PBEsol gives Ar solute atom at the [0001]-tilt Σ7 (213̄0) symmetric GB in hexagonal close-packed Ru (area per solute atom of 0.61 nm²) (remark: the same calculation in r2SCAN missed its lab check) a solute binding energy at the most stable site relative to a substitutional site in bulk Ru, negative if bound of -3.00 eV.